{"formula": "uncharged 180° domain wall in an NbOI2-type monolayer of NbOFCl (Cl and F on alternate bridges, with the metals paired across Cl)", "case": "started within a pair of chains, two walls per 2 cells", "xc": "r²SCAN+rVV10", "remark": "not checked against measurements; the wall may be at a saddle, and functionals differ widely", "wall line energy γDW (negative values indicate a preference for stripes) [meV/Å]": -1.08, "peak polar displacement between the walls normalised to that of the uniformly polarised layer": 1.03}
{"formula": "an uncharged 180° domain wall in an SnS-type monolayer of Sn2SeTe (Sn and Se above, Sn and Te below)", "case": "started on a row with an upper metal, two walls per 6 cells", "xc": "r²SCAN+rVV10", "remark": "not checked against measurements; the wall may be at a saddle, and functionals differ widely", "wall line energy γDW (negative values indicate a preference for stripes) [meV/Å]": 40.28, "peak polar displacement between the walls normalised to that of the uniformly polarised layer": 0.92}
{"formula": "an uncharged 180° domain wall in a CuInP2S6-type monolayer of CuSbP2S6", "case": "started between two rows of mobile ions, two walls per 4 cells", "xc": "DFT (PBEsol)", "remark": "not checked against measurements; the wall may be at a saddle, and functionals differ widely", "wall line energy γDW (negative values indicate a preference for stripes) [meV/Å]": -4.85, "wall width from the steepest gradient between rows [Å]": 5.6, "peak polar displacement between the walls normalised to that of the uniformly polarised layer": 0.97}
{"formula": "an uncharged 180° domain wall in an SnS-type monolayer of PbSnTe2 (Sn and Te above, Pb and Te below)", "case": "started between two rows, two walls per 10 cells", "xc": "r²SCAN+rVV10", "remark": "not checked against measurements; the walls overlap; the wall may be at a saddle, and functionals differ widely", "wall line energy γDW (negative values indicate a preference for stripes) [meV/Å]": 6.16, "peak polar displacement between the walls normalised to that of the uniformly polarised layer": 0.72}
{"formula": "uncharged 180° domain wall in a CuInP2S6-type monolayer of CuInP2Se6", "case": "at -2% biaxial strain, started between two rows of mobile ions, two walls per 2 cells", "xc": "r²SCAN+rVV10", "remark": "not checked against measurements; the wall may be at a saddle, and functionals differ widely", "wall line energy γDW (negative values indicate a preference for stripes) [meV/Å]": -2.30, "peak polar displacement between the walls normalised to that of the uniformly polarised layer": 1.01}
{"formula": "uncharged 180° domain wall in an NbOI2-type monolayer of TiOCl2", "case": "started between two chains, two walls per 4 cells", "xc": "DFT (PBEsol)", "remark": "not checked against measurements; the wall may be at a saddle, and functionals differ widely", "wall line energy γDW (negative values indicate a preference for stripes) [meV/Å]": 0.20, "wall width from the steepest gradient between rows [Å]": 3.4, "peak polar displacement between the walls normalised to that of the uniformly polarised layer": 1}
{"formula": "uncharged 180° domain wall in an SnS-type monolayer of Pb2SeTe (Pb and Se above, Pb and Te below)", "case": "started on a row with a lower metal, two walls per 6 cells", "xc": "r²SCAN+rVV10", "remark": "not checked against measurements; the wall may be at a saddle, and functionals differ widely", "wall line energy γDW (negative values indicate a preference for stripes) [meV/Å]": 6.94, "peak polar displacement between the walls normalised to that of the uniformly polarised layer": 0.78}